crystal; symmetry; system; theory; remark; result
Mo2CP; P63/mmc; on the lattice of V2CP; DFT (r2SCAN); -; "mean distance to the nearest neighbour 2.171 Å; mean distance from the Mo site to its 3 nearest neighbours 2.108 Å"
Ga5P2As3; C2; -; DFT (LDA); -; hole mass (harmonic mean over directions) 0.117 m_e
GaB2P3; P3m1; -0.8% biaxial strain in the (0001) plane; WC; -; volume 14.1 Å³ per atom
V2W2CN; I-4m2; -; TPSS; doubtful: it includes the strain energy of another functional's geometry; formation energy -0.38 eV per atom
CaBeSe2; Cm; -; DFT (PBEsol); -; static dielectric constant 11.5
Ti3ZnN; P6_3/mmc; -; DFT (r2SCAN); -; phonon-limited resistivity at 300 K 23.8 μΩ cm
Ga3AlNSb2As; Pm; -; PET-MAD-S 1.6 (machine-learned potential); -; "shear modulus (Hill average) 36.08 GPa; Young's modulus (Hill average) 92.21 GPa; highest zone-centre vibration of the computed cell 514.1 cm⁻¹; energy of mixing from Ga3AlNAs3 and Ga3AlNSb3 in the Pm structure -8.091 meV/atom; Poisson's ratio (Hill average) 0.278; longitudinal speed of sound in a polycrystal 4.653 km/s"
LaMn2Ge2N; Cmmm; -2% biaxial strain in the (001) plane; DFT (PBEsol); -; volume 14.3 Å³ per atom
MoGaAs; P4/nmm; on the lattice of TaGaAs; r²SCAN+SOC; -; density of states within about 0.2 eV of the Fermi level 0.136 states/eV per atom
Al2BAs3; Imm2; -; DFT (r2SCAN); -; volume 19.6 Å³ per atom
PuCl3; P6_3/m; +3% biaxial strain in the (0001) plane; PBEsol+SOC; -; "largest spin moment on one atom 4.649 μB; largest orbital moment on one atom, in size 3.433 μB"
PtCl3I; C2/m; -1.2% biaxial strain in the (001) plane; rVV10; -; "energy relative to the unstrained cell 1.458 meV/atom; mean in-plane stress, positive in tension -0.783 GPa"
KSr2O6I; R-3; -; DFT (PBEsol); -; formation energy -1.90 eV per atom
Cd4Cu4S7Se; P3m1; -; PET-OMAD-S (machine-learned potential); -; volume 20.8 Å³ per atom
InSe2; C2/m; -; optPBE-vdW; doubtful: the gap is so narrow that the bands may be crossed or inverted; computed band gap 0.07 eV
Ni2SnSb; P-6m2; +2.4% biaxial strain in the (0001) plane; PBEsol+DMFT; -; "largest lasting moment of a d shell in the paramagnet 0.054 μB; largest instantaneous moment of a d shell 0.973 μB; mass enhancement of the quasiparticles 1.252"